free-standing ZrO<sub>2</sub> slab (parent phase: tetragonal P42/nmc, orientation: (001), cation layers: 2), indexed on a 3.6 × 3.6 × 5.2 Å cell, in-plane lattice relaxed, with areas as cut, bare by r2SCAN+rVV10 (remark: not checked against measurements) -> surface energy (mean of both faces) 0.98 J/m², energy difference E − E<sub>m</sub> (m: bulk monoclinic P21/c phase) 853.5 meV per cation, parent-crystal ΔE vs. bulk monoclinic (P21/c) 60.9 meV per cation, unsigned vacuum potential jump ΔV<sub>vac</sub> between opposite faces 0.00 eV